| crystal | space group | system | functional | remark | γ_surf [J m-2] |
|---|---|---|---|---|---|
| Sm₆ReO₁₂(31̄2̄1) | R3̄, #148 | - | r2SCAN | - | 0.89 |
| Sc₂CuAl₃(101̄1) | R3̄m, #166 | - | r2SCAN | - | 1.54 |
| Hf₅Re₃Hg₃(001) | P4/mmm, #123 | - | r2SCAN | - | 0.57 |
| Cs7Ca2H11 | C2/m | (100) surface | r2SCAN+rVV10 | - | 0.27 |
| AsTe(110) | Fm3̄m, #225 | - | r2SCAN+rVV10 | - | 0.50 |
| Er₂RhSi₃(011) | C222₁, #20 | - | r2SCAN+rVV10 | - | 1.55 |
| AlSiS(0001) | R3̄m, #166 | - | r2SCAN | - | 0.03 |
| MoZn₄In₈Sn₃P₁₅O(001) | Pm, #6 | - | r2SCAN | - | 1.06 |
| Li4Sc3Zr7Ir8Cu3Sn6Sb4 | Pm | (10-2) surface | r2SCAN | may be polar | 1.66 |
| alpha-NdIr₂Si₂(103) | - | - | r2SCAN | - | 1.75 |
| Ti₃Ru₆AlSi₂(100) | Immm, #71 | - | r2SCAN | - | 2.47 |
| MgHg3Te4 | I-42m | (110) surface | r2SCAN+rVV10 | - | 0.31 |
| FeV₃N₄(0001) | P6̄m2, #187 | - | r2SCAN | - | 2.19 |
| Ca24PdSn3O30(O2) | P4mm | (001) surface | r2SCAN | may be polar | 0.67 |
| Ta₃C₂N(101̄0) | P6₃/mmc, #194 | - | r2SCAN | - | 2.58 |
| perovskite YTiO₃(120) | Pnma, #62 | - | r2SCAN | may be polar | 1.53 |
| TlSe-type TlInS2 | I4/mcm | (100) surface | r2SCAN+rVV10 | - | 0.35 |
| Mg17Si12 | I-43m | (110) surface | r2SCAN | - | 0.44 |
| Ni₃OsAs₄Se₄(010) | P1, #1 | non-spin-polarized | r2SCAN | - | 0.71 |
| TiAl3-type TaPd₃(111) | - | - | r2SCAN | - | 2.24 |
| PtGaSe | P21/c | (100) surface | r2SCAN | - | 0.60 |
| thallium(I) trithiocarbonate (Tl₂CS₃) | C2/c, #15 | (113̄) surface plane | r2SCAN+rVV10 | - | 0.34 |
| SrZr₂N₃(0001) | P6₃mc, #186 | - | r2SCAN | - | 1.35 |
| Co₁₂Pt₁₇(110) | I4̄3m, #217 | - | r2SCAN | - | 1.78 |